Calculated properties

formula  space group  case  method  remark  result
SrRhAuGa<sub>2</sub>  P4/nmm  -  MS-B86bl  -  mean density of states in a window of roughly ±0.2 eV centred on E<sub>F</sub> 0.431 states/eV per atom
Sr6MgAg  -  (100) film, about 9 Å thick ({110} on the underlying tetragonal axes), with In for the outermost Mg  DFT-HSE06  doubtful  mean density of states in a window of roughly ±0.2 eV centred on E<sub>F</sub> 1.096 states/eV per atom
YPdAs<sub>2</sub>  P4/nmm  -  HSE12s  -  mean density of states in a window of roughly ±0.2 eV centred on E<sub>F</sub> 0.565 states/eV per atom
HfIn<sub>2</sub>  -  slab model of the (001) surface, about 13 Å thick  DFT-HSE06  -  mean density of states in a window of roughly ±0.2 eV centred on E<sub>F</sub> 0.320 states/eV per atom
V<sub>5</sub>Se<sub>4</sub> (101) surface  I4/m  12.3 Å film  DFT-HSE06  doubtful: the cells may differ in a second way, such as a distortion that only some of them made, so their differences needn't come from the stated change  mean density of states in a window of roughly ±0.2 eV centred on E<sub>F</sub> 0.277 states/eV per atom
Hf3RhCu2  -  (110) film, about 9 Å thick ({110} on the underlying cubic axes), with Ag for the outermost Cu  HSE03  -  mean density of states in a window of roughly ±0.2 eV centred on E<sub>F</sub> 0.779 states/eV per atom
Sc<sub>2</sub>As (10-10) surface  P-62m  6.3 Å film  DFT-HSE06  -  mean density of states in a window of roughly ±0.2 eV centred on E<sub>F</sub> 0.534 states/eV per atom
TaCuZn2  P4/mmm  (110) surface, 3.9 Å film  DFT-HSE06  -  mean density of states in a window of roughly ±0.2 eV centred on E<sub>F</sub> 0.293 states/eV per atom
PtPdIn (010) surface  C2/m  8.2 Å film  MS0  -  mean density of states in a window of roughly ±0.2 eV centred on E<sub>F</sub> 0.460 states/eV per atom
NbInS<sub>2</sub>  P-6m2  -  DFT-r2SCAN  -  mean density of states in a window of roughly ±0.2 eV centred on E<sub>F</sub> 0.346 states/eV per atom; average band velocity magnitude at E<sub>F</sub> 4.490 10⁵ m/s
Ti<sub>4</sub>RuPd (101) surface  P4/mmm  11.7 Å film  DFT-r2SCAN  -  mean density of states in a window of roughly ±0.2 eV centred on E<sub>F</sub> 0.852 states/eV per atom
HfIr2Zn  Fm-3m  -  DFT-r2SCAN  -  mean density of states in a window of roughly ±0.2 eV centred on E<sub>F</sub> 0.096 states/eV per atom
CaAs (10-10) surface  P-62m  11.3 Å film  DFT-PBEsol  -  mean density of states in a window of roughly ±0.2 eV centred on E<sub>F</sub> 0.244 states/eV per atom
Ir<sub>2</sub>NiCu<sub>2</sub>Al<sub>5</sub> (010) surface  Amm2  8.3 Å film  r2SCAN+rVV10  -  mean density of states in a window of roughly ±0.2 eV centred on E<sub>F</sub> 0.323 states/eV per atom
IrNi<sub>3</sub>B<sub>2</sub> (110) surface  C2/m  10.1 Å film  r2SCAN+rVV10  -  mean density of states in a window of roughly ±0.2 eV centred on E<sub>F</sub> 0.616 states/eV per atom
Mg<sub>2</sub>Zr<sub>2</sub>Zn  I4/mmm  -  DFT-r2SCAN  -  mean density of states in a window of roughly ±0.2 eV centred on E<sub>F</sub> 0.648 states/eV per atom
SrAg<sub>2</sub>Zn (11-20) surface  R-3m  6.8 Å film  BEEF-vdW  -  mean density of states in a window of roughly ±0.2 eV centred on E<sub>F</sub> 0.463 states/eV per atom
Ti<sub>2</sub>Ru<sub>3</sub>Ni<sub>2</sub>Al<sub>3</sub> (110) surface  P4mm  8.5 Å film  DFT-r2SCAN  -  mean density of states in a window of roughly ±0.2 eV centred on E<sub>F</sub> 0.512 states/eV per atom
Ca<sub>3</sub>WN<sub>3</sub> (0001) surface  P6<sub>3</sub>/m  5.0 Å film  DFT-r2SCAN  -  mean density of states in a window of roughly ±0.2 eV centred on E<sub>F</sub> 0.670 states/eV per atom
Rh<sub>5</sub>Ni<sub>4</sub>  I4/mmm  -  DFT-PBEsol  -  mean density of states in a window of roughly ±0.2 eV centred on E<sub>F</sub> 1.755 states/eV per atom; spin polarization ratio near the Fermi energy 0.09 %; Hill-averaged shear modulus G<sub>H</sub> 118.3 GPa; isotropic Young's modulus in the Voigt–Reuss–Hill (VRH) scheme 306.8 GPa; elastic tensor component C<sub>11</sub> 432.2 GPa; elastic tensor component C<sub>12</sub> 136.7 GPa
NbPd<sub>2</sub> (100) surface  I4/mmm  8.4 Å film  DFT-PBEsol  -  mean density of states in a window of roughly ±0.2 eV centred on E<sub>F</sub> 0.897 states/eV per atom
TbAl<sub>2</sub>Si<sub>2</sub>  P-3m1  -  DFT-HSE06  doubtful: the run may have ended in a false, metastable or unconverged electronic or spin state  mean density of states in a window of roughly ±0.2 eV centred on E<sub>F</sub> 0.768 states/eV per atom; spin polarization ratio near the Fermi energy -74.34 %; maximum local spin moment 5.855 Bohr magnetons
MgY<sub>3</sub>Ir<sub>2</sub> (110) surface  P4/mmm  9.8 Å film  r2SCAN+rVV10  -  mean density of states in a window of roughly ±0.2 eV centred on E<sub>F</sub> 0.675 states/eV per atom
MnFe<sub>2</sub>Co<sub>3</sub> (101) surface  P4/mmm  10.7 Å film  DFT-PBEsol  -  mean density of states in a window of roughly ±0.2 eV centred on E<sub>F</sub> 0.653 states/eV per atom; maximum local spin moment 3.470 Bohr magnetons
NiSbTe (001) surface  P2<sub>1</sub>3  12.5 Å film  N12  -  mean density of states in a window of roughly ±0.2 eV centred on E<sub>F</sub> 0.522 states/eV per atom
Ta<sub>5</sub>Nb<sub>2</sub> (101) surface  I4/mmm  9.7 Å film  DFT-HSE06  -  mean density of states in a window of roughly ±0.2 eV centred on E<sub>F</sub> 0.790 states/eV per atom
Ba<sub>2</sub>AgSi  -  slab model of the (11-20) surface, about 9 Å thick (on the ordered crystal's own axes), with Au for the outermost Ag  HSE03  doubtful: a missing or small moment may come from starting with too little spin, or none  mean density of states in a window of roughly ±0.2 eV centred on E<sub>F</sub> 0.551 states/eV per atom
Sr<sub>2</sub>IrO<sub>3</sub> (100) surface  Immm  7.3 Å film  vdW-DF-cx  -  mean density of states in a window of roughly ±0.2 eV centred on E<sub>F</sub> 0.360 states/eV per atom
Ni<sub>3</sub>GeSi (11-20) surface  P-6m2  7.6 Å film  DFT-HSE06  -  mean density of states in a window of roughly ±0.2 eV centred on E<sub>F</sub> 0.333 states/eV per atom
ThAu<sub>2</sub>Si<sub>2</sub> (100) surface  I4/mmm  8.6 Å film  DFT-r2SCAN  -  mean density of states in a window of roughly ±0.2 eV centred on E<sub>F</sub> 0.461 states/eV per atom
FeCoNi  -  (001) film, about 11 Å thick (on the ordered crystal's own axes), with Mn for the outermost Fe  DFT-HSE06  -  mean density of states in a window of roughly ±0.2 eV centred on E<sub>F</sub> 0.307 states/eV per atom; maximum local spin moment 4.173 Bohr magnetons
Ti<sub>3</sub>AuAl<sub>2</sub> (100) surface  Cmmm  3.9 Å film  DFT-PBEsol  -  mean density of states in a window of roughly ±0.2 eV centred on E<sub>F</sub> 2.118 states/eV per atom